Computed values

Calculations on an O atom (bonded to 3 In and 1 Ga; 3.54 Å from the defect) at interstitial H (charge +1; as a hydroxyl; nearest metals Zn at 2.3 Å, Zn at 2.4 Å, Zn at 2.5 Å, In at 2.5 Å and In at 2.7 Å) in amorphous InGaZnO4 (a-InGaZnO4) with HSE06 on r2SCAN geometries (remark: such values missed their lab check; a learned potential made the glass) yield an oxygen-17 quadrupolar coupling C_Q of 2.30 MHz.